First-principles data

When InAlO3 [R3c] is calculated with G0W0+BSE, the RI at 589 nm (incl. excitons) is 1.944. When MgAl<sub>10</sub>O<sub>16</sub> [R3m] (+1.6% strain applied along the [1-100] axis) is calculated with G0W0+BSE, the RI at 589 nm (incl. excitons) is 1.717. In experiments on unstrained MgAl10O16 (spinel, Fd-3m), the refractive index is 1.729 (at 589 nm, synthetic, MgO.5Al2O3). When Sn<sub>2</sub>ZnO<sub>2</sub>Cl<sub>2</sub> [C2/m] is calculated with HSE06+BSE, the RI at 589 nm (incl. excitons) is 2.439. We ran HSE06+BSE on BaSrHf2O6 [Fm-3m] and found that its RI at 589 nm (incl. excitons) is 2.154.